With DD-RSH-CAM, we obtain for Sn2Ge3O8 (C2/m) (on the lattice of Zn2Ge3O8) a calculated smallest valence-to-conduction band gap at the same k-point of 3.119 eV. With PBEsol, we obtain for Pb<sub>6</sub>Zn<sub>4</sub>Se<sub>4</sub>TeS<sub>5</sub> (Pm) a calculated smallest valence-to-conduction band gap at the same k-point of 0.485 eV. With r2SCAN, we obtain for α-Sn2P2O7 (P21/c) a calculated smallest valence-to-conduction band gap at the same k-point of 3.791 eV. Calculations on Ge2SnSSe5 (Cm) with HSE06+D3(BJ) yield a calculated smallest valence-to-conduction band gap at the same k-point of 1.302 eV.